Within DFT (PBEsol), a neutral V_{Mo} center in WMoN2 in P3m1, No. 156 (36-site supercell) is found to have a density of states N(E) averaged over approximately EF ± 0.4 eV of 0.540 states/eV per atom.

AcH2 in Fm-3m was studied in DFT (PBEsol), where its density of states N(E) averaged over approximately EF ± 0.4 eV equals 0.290 states/eV per atom.

A Sb_{Ge} center in HfTiGeSi3 in C2, No. 5 (25% Sb doping) was studied in DFT-LDA, where its density of states N(E) averaged over approximately EF ± 0.4 eV equals 0.321 states/eV per atom.

Within LAK, Pd5Al3 in Pbam is found to have a density of states N(E) averaged over approximately EF ± 0.4 eV of 0.310 states/eV per atom.

Within DFT (PBEsol), W7Mo in C2/m is found to have a density of states N(E) averaged over approximately EF ± 0.4 eV of 0.504 states/eV per atom.

Mn substituting for Hf in HfNb2 in P-3m1 (16.7% Mn) was studied in DFT (PBEsol), where its density of states N(E) averaged over approximately EF ± 0.4 eV equals 1.295 states/eV per atom.

Within DFT-LDA, tetraindium tritelluride (In4Te3) in R-3m, No. 166 (remark: doubtful) is found to have a density of states N(E) averaged over approximately EF ± 0.4 eV of 0.436 states/eV per atom.

Within r²SCAN+D3(BJ)-ATM, a B_{C} center (site 3 of 3) in Nb2Si3C5 in Imm2, No. 44 (20% B doping) is found to have a density of states N(E) averaged over approximately EF ± 0.4 eV of 0.346 states/eV per atom.